r²SCAN gives the point defect V_Ge[0] (site 4 of 5) in SnGe5N8 (Pm) (supercell size: 28 atoms) a mean radial shift ⟨Δr⟩ of the defect's first neighbours (negative if inward) of 0.084 Å and a displacement d_max of the most displaced host atom of 0.391 Å.

GGA-PBE gives the point defect V_C[0] (site 2 of 6) in NbSi5C6 (P3m1) (supercell size: 48 atoms) a mean radial shift ⟨Δr⟩ of the defect's first neighbours (negative if inward) of 0.066 Å and a displacement d_max of the most displaced host atom of 0.099 Å.

GGA-PBE predicts that the point defect V_Ge[0] in chalcopyrite magnesium germanium diphosphide (supercell size: 32 atoms) has a mean radial shift ⟨Δr⟩ of the defect's first neighbours (negative if inward) of -0.697 Å and a displacement d_max of the most displaced host atom of 1.705 Å.

PBE+D3(BJ) gives the point defect V_S[0] in Al2SeS (P-6m2) (+1.5% biaxial strain in the (0001) plane of the ordered structure, 32-atom supercell) a mean radial shift ⟨Δr⟩ of the defect's first neighbours (negative if inward) of -0.146 Å and a displacement d_max of the most displaced host atom of 0.146 Å.

r²SCAN predicts that the point defect Zn_Te[0] in Cd2ZnSe2Te (P3m1) (supercell size: 24 atoms) has a mean radial shift ⟨Δr⟩ of the defect's first neighbours (negative if inward) of 0.046 Å and a displacement d_max of the most displaced host atom of 0.443 Å.

GGA-PBE gives the point defect Nb_Al[0] (site 2 of 5) in Al5NbTi2 (Pmm2) (biaxially strained by -3% in the (100) plane (tetragonal {100}), cell of 32 atoms) a mean radial shift ⟨Δr⟩ of the defect's first neighbours (negative if inward) of -0.003 Å and a displacement d_max of the most displaced host atom of 0.075 Å.

r²SCAN predicts that the point defect V_Nb[0] in NbTa2C3 (P-3m1) (supercell size: 24 atoms) has a mean radial shift ⟨Δr⟩ of the defect's first neighbours (negative if inward) of 0.037 Å and a displacement d_max of the most displaced host atom of 0.123 Å.

GGA-PBE predicts that the point defect V_Te[0] (site 1 of 3) in Cd8SSeTe6 (Pmm2) (supercell size: 32 atoms) has a mean radial shift ⟨Δr⟩ of the defect's first neighbours (negative if inward) of -0.123 Å and a displacement d_max of the most displaced host atom of 1.105 Å.

r²SCAN gives the point defect V_Cs[0] in cesium silicofluoride (Cs2SiF6) (Fm-3m) (supercell size: 36 atoms) a mean radial shift ⟨Δr⟩ of the defect's first neighbours (negative if inward) of 0.081 Å and a displacement d_max of the most displaced host atom of 0.088 Å.

GGA-PBE predicts that the point defect V_O[0] in alpha-gallium sesquioxide (supercell size: 40 atoms) has a mean radial shift ⟨Δr⟩ of the defect's first neighbours (negative if inward) of -0.083 Å and a displacement d_max of the most displaced host atom of 0.298 Å.

GGA-PBE predicts that the point defect V_Ti[0] in Ga3TiN4 (Pm-3m) (supercell size: 32 atoms) has a mean radial shift ⟨Δr⟩ of the defect's first neighbours (negative if inward) of 0.159 Å and a displacement d_max of the most displaced host atom of 0.402 Å.

GGA-PBEsol predicts that the point defect V_Sn[0] in tin(IV) oxide (SnO2) (Pbca) (supercell size: 48 atoms) has a mean radial shift ⟨Δr⟩ of the defect's first neighbours (negative if inward) of 0.109 Å and a displacement d_max of the most displaced host atom of 0.517 Å.

PBE+D3(BJ) gives the point defect V_Se[0] (site 2 of 2) in GaIn3Se2S2 (P3m1) (32-atom supercell at +1.5% (0001) epitaxial strain) a mean radial shift ⟨Δr⟩ of the defect's first neighbours (negative if inward) of -0.263 Å and a displacement d_max of the most displaced host atom of 0.271 Å.

r²SCAN gives the point defect V_Sb[0] (site 7 of 7) in Zr4GeSb7 (Pm) (supercell size: 24 atoms) a mean radial shift ⟨Δr⟩ of the defect's first neighbours (negative if inward) of -0.084 Å and a displacement d_max of the most displaced host atom of 0.281 Å.

GGA-PBE gives the point defect V_Si[0] in elemental silicon (Si) (Ia-3) (supercell size: 32 atoms) a mean radial shift ⟨Δr⟩ of the defect's first neighbours (negative if inward) of -0.397 Å and a displacement d_max of the most displaced host atom of 1.133 Å.

r²SCAN predicts that the point defect Y_Sc[0] (site 1 of 3) in Sc5YN6 (P2/m) (supercell size: 24 atoms) has a mean radial shift ⟨Δr⟩ of the defect's first neighbours (negative if inward) of 0.058 Å and a displacement d_max of the most displaced host atom of 0.061 Å.

GGA-PBE predicts that the point defect Li_P[0] in LiPSe2 (Cc) (+2.4% biaxial strain in the (100) plane of the ordered structure, 32-atom supercell) has a mean radial shift ⟨Δr⟩ of the defect's first neighbours (negative if inward) of 0.156 Å and a displacement d_max of the most displaced host atom of 0.795 Å.

GGA-PBEsol predicts that the point defect V_Ge[0] (site 1 of 2) in Ge3Si3N8 (C2) (supercell size: 28 atoms) has a mean radial shift ⟨Δr⟩ of the defect's first neighbours (negative if inward) of 0.056 Å and a displacement d_max of the most displaced host atom of 0.147 Å.

GGA-PBEsol predicts that a neutral N vacancy (next to 1 Al and 3 Sc) in Sc2GaAlN4 (P3m1) (32-atom cell) has a mean radial shift ⟨Δr⟩ of the defect's first neighbours (negative if inward) of -0.043 Å and a displacement d_max of the most displaced host atom of 0.058 Å.

GGA-PBE gives the point defect V_As[0] in InMo6As (Pm-3) (supercell size: 32 atoms) a mean radial shift ⟨Δr⟩ of the defect's first neighbours (negative if inward) of -0.063 Å and a displacement d_max of the most displaced host atom of 0.068 Å.

GGA-PBEsol gives a neutral Al-on-In antisite in InGaAl2O6 (R3) (40-atom cell) a mean radial shift ⟨Δr⟩ of the defect's first neighbours (negative if inward) of -0.161 Å and a displacement d_max of the most displaced host atom of 0.217 Å.

GGA-PBE predicts that a neutral Hf vacancy (next to 3 C and 3 N) in Hf2TiCN2 (P3m1) (24-atom cell) has a mean radial shift ⟨Δr⟩ of the defect's first neighbours (negative if inward) of 0.085 Å and a displacement d_max of the most displaced host atom of 0.110 Å.

GGA-PBE predicts that a neutral P vacancy (site 2 of 5) in GaAl4P5 (Cm) (30-atom cell) has a mean radial shift ⟨Δr⟩ of the defect's first neighbours (negative if inward) of -0.196 Å and a displacement d_max of the most displaced host atom of 0.248 Å.

GGA-PBEsol gives the point defect V_C[0] (site 2 of 3) in W3Ti3C5 (Cm) (supercell size: 33 atoms) a mean radial shift ⟨Δr⟩ of the defect's first neighbours (negative if inward) of 0.035 Å and a displacement d_max of the most displaced host atom of 0.071 Å.